Task: estimate the vdW-DF2 result for a W-on-Zr substitution (W_Zr) (site 3 of 3) in HfP6Zr5 in C2/m, no. 12 (1-in-15 replacement) (remark: doubtful: it includes the strain energy of another functional's geometry).
Answer: energy of substitution 3.55 eV

Q: What does r2SCAN meta-GGA give for the (100) surface of RuNiCuAl2 in I4mm (7.4 Å film)?
A: The DOS within ~0.2 eV of EF is 0.564 states/eV per atom.

Task: estimate the r2SCAN meta-GGA result for a neutral Ag vacancy in AgCu2 in I4/mmm (27-atom cell, Cu-rich).
Answer: E_f 1.02 eV

Q: What does r2SCAN+SOC give for a (100) slab of La2Pd2Pt in Immm, no. 71 (film thickness 12.4 Å)?
A: The vacuum work function is 3.16 eV.

Task: estimate the DFT-LDA result for the (11-20) surface of Mg5Zn in P-6m2 (6.3 Å film).
Answer: vacuum work function 2.97 eV

Q: What does r2SCANh give for La5O9Y in P31m, no. 157?
A: The calculated largest eigenvalue gap in the neighborhood of the Fermi level is 5.123 eV and the calculated occupied-unoccupied gap is 5.123 eV.

Q: What does HSE06 hybrid DFT give for a (010) slab of Au2PRbSe4 in I222, no. 23 (film thickness 16.0 Å)?
A: The mean nearest-neighbour distance is 2.457 angstrom, the film thickness (nucleus to nucleus) is 15.53 angstrom and the smallest interatomic separation is 2.224 angstrom.

Q: What does DFT (PBEsol) give for CsH4KPd in I-4m2, no. 119?
A: The calculated largest eigenvalue gap in the neighborhood of the Fermi level is 2.456 eV and the calculated occupied-unoccupied gap is 2.456 eV.

Q: What does DFT (PBEsol) give for a (110) slab of Ir4Ni5 in I4/mmm, no. 139 (film thickness 5.5 Å)?
A: The vacuum work function is 5.27 eV.

Task: estimate the SevenNet-0 (machine-learned potential) result for W2Mo2Ru10AgIr in Imm2.
Answer: E_form -0.05 eV/atom

Q: What does r2SCAN meta-GGA give for NbSb4V in Cm, no. 8?
A: The average volume per atom is 21.9 Å3/atom.

Q: What does r2SCAN meta-GGA give for a Sc-on-Mg substitution (Sc_Mg) in GaMgNbOs in F-43m, no. 216 (1-in-8 replacement) (remark: doubtful: the moment doesn't fit the electron count, so bands are partly filled on this k-mesh)?
A: The total spin moment ms of the cell is 0.771 Bohr magnetons and the highest spin moment of any atom is 0.232 Bohr magnetons.